DFT results

Q: What does SevenNet-l3i5 (machine-learned potential) give for Cs2HgGeBr6 [P4/mmm] (-2% biaxial strain in the (001) plane)?
A: The total energy per atom referenced to zero strain is 4.331 meV/atom and the average in-plane normal stress (+ tensile, − compressive) is -0.985 GPa.

Task: estimate the PBEsol result for InAl7N8 [P3m1].
Answer: computed direct band gap 1.416 eV

Q: What does PBEsol give for antiperovskite Mn3PdN (remark: not the ground state; doubtful)?
A: The Hill shear modulus is 49.63 GPa, the Hill-averaged Young's modulus is 131.8 GPa, the C11 is 185.9 GPa, the ν (Hill average) is 0.328, the polycrystalline longitudinal sound velocity is 4.843 km/s and the shear sound speed (polycrystalline) is 2.452 km/s.

Task: estimate the MACE-MPA-0 (machine-learned potential) result for AlB2-type MoB2 (shear strain of +2.25% between the [0001] and [11-20] directions).
Answer: wavenumber of the lowest-lying optical phonon at the Brillouin zone centre (negative if imaginary) 306.0 1/cm

Q: What does r2SCAN+rVV10 give for MgLa2TiO6 [R-3] (remark: doubtful: it includes the strain energy of another functional's geometry)?
A: The E_f is -3.68 eV per atom.

Task: estimate the r2SCAN result for AgCu4Al5 [C2/m] (+2.4% uniaxial strain along [010]).
Answer: cell volume per atom 14.6 Å³/atom

Task: estimate the PBE+U result for Cd4Co6MoO16 [Fmm2].
Answer: largest local magnetic moment (spin contribution) 2.980 μB

Q: What does PBE give for AuMnSb [I-4m2]?
A: The lattice constant a is 4.583 Å, the cell parameter along the c axis is 6.347 Å, the mass density is 9.309 g/cm³ and the mean distance to the closest neighbouring atom is 2.787 Å.

Task: estimate the r2SCAN result for HfZrO4 [Pmmn].
Answer: E_f -3.74 eV per atom

Q: What does WC give for GeO2 [P4_12_12]?
A: The ΔE relative to Fd-3m is -242.1 meV/atom.

Q: What does LDA give for Bi3SbS3Te3 [R3m] (under uniaxial strain of +1% in the [1-100] direction)?
A: The average electron effective mass is 0.18 m_0.

Q: What does PBE give for Ba2ZrTiO6 [P4/mmm] (biaxially strained by -4.5% in the (001) plane, cell otherwise fixed)?
A: The computed direct band gap is 2.066 eV.

Q: What does PBE give for RbK5I6 [C2/m] (remark: doubtful: it includes the strain energy of another functional's geometry)?
A: The E_f is -1.60 eV per atom.

Task: estimate the PBEsol result for KLaTi2O6 [Fm-3m] (remark: without LO-TO splitting).
Answer: highest Γ-point phonon frequency 836 1/cm

Task: estimate the GW (G0W0 from PBE) result for 3R-MoS2 (+2.25% (0001) biaxial strain).
Answer: computed electronic band gap 1.01 eV

Task: estimate the GFN1-xTB (tight binding) result for Ag3AuI4 [P3m1] (-1.5% (0001) biaxial strain) (remark: doubtful: it relaxed to a cell whose proportions differ from the given one's by over 8%).
Answer: computed direct band gap 2.131 eV

Task: estimate the PW91 result for CdZnSe2 [P3m1] (6 GPa).
Answer: wavenumber of the lowest-lying optical phonon at the Brillouin zone centre (negative if imaginary) 18.84 1/cm

Task: estimate the PBE+U result for Ba2GdHg10Zn [Immm].
Answer: magnetic moment per atom 0.00 Bohr magnetons per atom

Task: estimate the PBEsol result for Cs2AgSbI6 [P4/mmm] (biaxially strained by +3.6% in the (100) plane, cell otherwise fixed) (remark: doubtful).
Answer: total energy per atom referenced to zero strain 13.52 meV/atom

Q: What does r2SCAN give for Au2CuSn [P3m1] (8 GPa)?
A: The lattice constant a is 3.018 Å, the cell parameter along the c axis is 25.94 Å, the mass density is 14.02 g/cm³, the mean distance to the closest neighbouring atom is 2.687 Å and the d_avg (Au site to first-shell neighbours) is 2.881 Å.

Task: estimate the r2SCAN result for TaNbP2 [P-6m2].
Answer: C13 151.2 GPa, C33 429.5 GPa and C44 194.5 GPa

Q: What does r2SCAN give for In4C3 [R-3m]?
A: The density of states within about 0.2 eV of the Fermi energy is 0.020 states/eV per atom.

Task: estimate the r2SCAN result for Ge2Sb2Te5 [P1] (P1 order with 50% unlike pairs) (remark: doubtful: it includes the strain energy of another functional's geometry).
Answer: E − E(Cm ordering) -2.433 meV/atom

Q: What does PBE+D3(BJ) give for Mo2S3Se [P3m1] (+3.6% [1-100] uniaxial strain, lateral dimensions fixed)?
A: The mean distance to the closest neighbouring atom is 2.427 Å, the shortest center-to-vertex distance in the S coordination polyhedron is 2.402 Å and the longest S–X distance (X = first-shell neighbor) is 2.438 Å.

Task: estimate the PBE result for a two-dimensional (2D) nanosheet of TiCl3.
Answer: largest local magnetic moment (spin contribution) 0.752 μB

Task: estimate the LDA (VWN) result for SnSbF [P-6m2] (at 2 GPa).
Answer: density of states within about 0.2 eV of the Fermi energy 0.468 states/eV per atom and average band velocity magnitude at E_F 7.067 10⁵ m/s

Task: estimate the PBE result for Ba2AsVO6 [Pm] (keeping the Ba2SbVO6 lattice) (remark: doubtful: the k-mesh, or the interpolation on it, may be too coarse).
Answer: magnetic moment per atom 0.07 Bohr magnetons per atom

Q: What does SCAN give for Nb3WO8 [P2/m] (-1% (001) biaxial strain)?
A: The density of states within about 0.4 eV of the Fermi energy is 0.395 states/eV per atom.

Q: What does MACE-MPA-0 (machine-learned potential) give for Ag3Hg [Pm-3m]?
A: The cell volume per atom is 19.0 Å³/atom.

Task: estimate the revPBE result for K2NaGaP2 [Ibam] (-1.5% uniaxial strain along [010]).
Answer: average electron effective mass 0.19 m_0

Task: estimate the PBE result for InNbO4 [Cmmm].
Answer: average electron effective mass 0.65 m_0

Task: estimate the PBE result for SrCaZr2O6 [Cmmm].
Answer: directionally averaged hole effective mass (harmonic mean) 1.288 m_0, Hill shear modulus 89.28 GPa, Hill-averaged Young's modulus 222.4 GPa, ν (Hill average) 0.246 and polycrystalline longitudinal sound velocity 7.373 km/s